First-principles data

Crystal & Space group & Theory & E_form [eV atom⁻¹] \\
\hline
Ce2SeCl2 & R-3m & r2SCAN+rVV10 & -2.30 \\
C₅H₉BrI₅N₅O & P-1, No. 2 & r2SCAN+rVV10 & -0.27 \\
C₁₆H₁₂N₆O₆ & P2₁/c, No. 14 & r2SCAN+rVV10 & -0.25 \\
B₂Co₂Ta & Cmc2₁, No. 36 & DFT-r2SCAN & -0.46 \\
Br₄CuNaRb & P-1, No. 2 & r2SCAN+U+rVV10 & -1.24 \\
FeMn₃Se₆ & R3, No. 146 & DFT-r2SCAN & -0.63 \\
IrLiSn₄ & I4/mcm, No. 140 & DFT-r2SCAN & -0.28 \\
ScTiNiIr & F-43m & DFT-r2SCAN & -0.72 \\
InPd₆Sb₂ & P-62m, No. 189 & DFT-r2SCAN & -0.48 \\
CaSn3S4 & Pm & r2SCAN+rVV10 & -0.96 \\
Br₈Hg₂Ru & P-1, No. 2 & r2SCAN+rVV10 & -0.43 \\
NbW3Fe8 & P3m1 & DFT-r2SCAN & 0.09 \\